Computed values

the Co monomer on Cu(111) with a quarter of the first-layer atoms replaced by Bi was studied in r²SCAN+rVV10 (remark: this method missed its lab check on metal adatoms; the added element's arrangement is assumed), where its ΔE_ads from the free atom (negative = exothermic) equals -3.080 eV.

Within r²SCAN+rVV10, a single Hf adatom on bare CoSi2(111), ending in a Si-Co-Si trilayer (remark: this method missed its lab check on metal adatoms) is found to have a ΔE_ads from the free atom (negative = exothermic) of -7.940 eV.

Within RPBE, Fe_1 on Mo(211) (remark: the same calculation in r2SCAN+rVV10 missed its lab check on metal adatoms) is found to have a ΔE_ads from the free atom (negative = exothermic) of -4.023 eV.

a single adsorbed Al atom on Al(111) surface-alloyed with Mo to 25% of the top layer was studied in DFT-PBEsol (remark: the same calculation in r2SCAN+rVV10 missed its lab check on metal adatoms; the added element's arrangement is assumed), where its ΔE_ads from the free atom (negative = exothermic) equals -3.096 eV.

Within r²SCAN+rVV10, the Co monomer on Ru(0001) with a quarter of the first-layer atoms replaced by Pd (remark: this method missed its lab check on metal adatoms; the added element's arrangement is assumed) is found to have a ΔE_ads from the free atom (negative = exothermic) of -4.024 eV.

Si_1 on Ni(100) was studied in r²SCAN+rVV10 (remark: not checked against measurements), where its ΔE_ads from the free atom (negative = exothermic) equals -6.045 eV.

an isolated Sn adatom on NH-terminated TiN(111) (1 ML NH on the sites of the next N layer) was studied in RPBE (remark: the same calculation in r2SCAN+rVV10 missed its lab check on metal adatoms; an idealized termination), where its ΔE_ads from the free atom (negative = exothermic) equals -1.713 eV.

an isolated Pd atom on 2×1-reconstructed Si(100) with each dimer atom capped by one H was studied in r²SCAN+rVV10 (remark: this method missed its lab check on metal adatoms; the adatom is metastable, as it's lower once it enters or rearranges the surface), where its ΔE_ads from the free atom (negative = exothermic) equals -3.507 eV.

a single gallium adatom on the clean (001) face of tetragonal W2N isostructural with β-Mo2N was studied in r²SCAN+rVV10 (remark: this method missed its lab check on metal adatoms; the slab's magnetism may be an artefact; the surface is metastable, as it has a lower form), where its ΔE_ads from the free atom (negative = exothermic) equals -4.134 eV.